DFT results

Formula & Theory & Contact coupling a of ¹³C at C1 [MHz] & Nuclear memories per centre & Ramsey time T2* [µs] \\
\hline
NV⁻ center in diamond with 0.5% ¹³C under (+1.5, −0.5, 0)% strain & PBE (216 sites) and PyCCE & 112 & 0.177 & 3.98 \\